First-principles data

bilayer of GaSe-type Ga2SSe (Se-Ga-Ga-S from the bottom) on HfS2 in AbC BccB stacking, stacking written from the bottom layer up, anion sites capitalized, lattice mismatch fully accommodated by strain / rev-vdW-DF2 (remark: not checked against measurements) / electrostatic potential step Δφ across the slab (vacuum above minus below): -215.9 mV / interlayer shear phonon frequency with the layers treated as rigid: 11.8 1/cm / wavenumber of the rigid-layer breathing mode: 29.1 1/cm
HfSSe (S-Hf-Se from the bottom) on HfS$_{2}$ bilayer with the top layer displaced halfway from the AbC AbC toward the AbC BcA stacking, stacking written from the bottom layer up, anion sites capitalized, lattice mismatch fully accommodated by strain / rev-vdW-DF2 (remark: not checked against measurements) / electrostatic potential step Δφ across the slab (vacuum above minus below): -2.8 mV